formula & symmetry & case & method & remark & net magnetic moment of the defect with charge +1 [μ_B] \\
\hline
cubic AsB & F-43m & C–As complex (CAs–AsB) & HSE06 & As_B–C_As(+1) can rearrange into a lower defect; As_B–C_As can rearrange into a lower defect & 0 \\